Calculated properties

Crystal, System, Theory, Remark, Result
InGaZnO4 with an amorphous structure, "Zn atom (bonded to 4 O; 3.57 Å from the defect) at interstitial H (charge -1; as H on metal; nearest metals In at 1.8 Å, In at 2.0 Å, Ga at 3.0 Å, Ga at 3.0 Å and In at 3.1 Å)", HSE06 on r2SCAN geometries, such values missed their lab check; a learned potential made the glass; usually not the lowest form at this charge; includes a lasting rearrangement of the glass, ⁶⁷Zn quadrupolar coupling constant C_Q 16.5 MHz
amorphous oxide of In and Zn in the atomic ratio 1:3, "Zn atom (bonded to 4 O; 2.79 Å from the defect) at interstitial H (charge +1; as a hydroxyl; nearest metals Zn at 2.3 Å, Zn at 2.4 Å, Zn at 2.5 Å, Zn at 2.6 Å and Zn at 2.7 Å)", r2SCAN, such values missed their lab check; a learned potential made the glass, ⁶⁷Zn quadrupolar coupling constant C_Q 14.7 MHz; EFG asymmetry parameter η 0.31
a-InGaZnO (In:Ga:Zn = 1:3:6), "Zn atom (bonded to 4 O; 3.43 Å from the defect) at an O vacancy holding one H (charge +1; as H on metal; the missing O was bonded to 1 Ga and 3 Zn; nearest metals Zn at 1.8 Å, Zn at 1.9 Å, Zn at 2.3 Å, Ga at 2.8 Å and Zn at 3.3 Å)", LAK on r2SCAN geometries, such values missed their lab check; a learned potential made the glass, ⁶⁷Zn quadrupolar coupling constant C_Q 49.0 MHz
a-InGaZnO (In:Ga:Zn = 1:1:4), "Zn atom (bonded to 3 O; 3.81 Å from the defect) at an O vacancy (charge 0; the missing O was bonded to 1 In, 1 Ga and 1 Zn; nearest metals Ga at 1.4 Å, In at 1.8 Å, Zn at 2.5 Å, In at 3.5 Å and In at 3.5 Å)", r2SCAN, such values missed their lab check; a learned potential made the glass, ⁶⁷Zn quadrupolar coupling constant C_Q 53.7 MHz; EFG asymmetry parameter η 0.29